First-principles data

tetragonal Mo₄Cr [No. 87], (1 1 0) facet, 14.6 Å thick film by HISS => theoretical energy band gap 0.00 eV
BeZnS₂, (112̄0) slab, roughly 7 Å in thickness, corresponding to a {110} face of the cubic parent by HSE03 => theoretical energy band gap 3.95 eV
orthorhombic Ni₅CuAu₃ [No. 44] by PBEsol+DMFT => theoretical energy band gap 0.00 eV
tetragonal IrRh₄In₅ [No. 123], (1 0 1) facet, 12.2 Å thick film by HSE => theoretical energy band gap 0.00 eV
rhombohedral ordered Cd₀.₄Zn₀.₆S₀.₂Te₀.₈ [No. 160], (112̄0) facet, 8.6 Å thick film by HSE => theoretical energy band gap 2.43 eV
AgNO3 [P21212], (001) surface, 5.1 Å film by HSE => theoretical energy band gap 4.42 eV
Ni2PdSn4 [P1] by r²SCAN => theoretical energy band gap 0.00 eV
tetragonal Li₂AgAsS₄ [No. 121] by DD-RSH-CAM => theoretical energy band gap 2.86 eV
monoclinic ordered Sn₀.₆Ge₀.₄SSe [No. 8], two-dimensional (2D) nanosheet, 1 layer thick by HSE06+D3(BJ) => theoretical energy band gap 1.20 eV
orthorhombic TiV₂SnO [No. 63] by rSCAN => theoretical energy band gap 0.00 eV
monoclinic La₃In₂Ga₂ [No. 12], (0 1 0) facet, 10.4 Å thick film by HISS => theoretical energy band gap 0.00 eV
orthorhombic Pd₅Pt₇Al₄ [No. 38] by HSE => theoretical energy band gap 0.00 eV
CaLa2Te3, (10-10) film, about 12 Å thick ({211} on the underlying cubic axes) by MS1 => theoretical energy band gap 0.00 eV
tetragonal HfTi₂ZrO [No. 123] by HSE => theoretical energy band gap 0.00 eV
Y2PdCuAl4 [Amm2], (010) surface, 8.5 Å film by HSE => theoretical energy band gap 0.00 eV
Ni₂CuIn₂, (112̄0) slab, ~8 Å thick, indexed on the ordered crystal's axes, outermost In replaced by Al by HSE => theoretical energy band gap 0.00 eV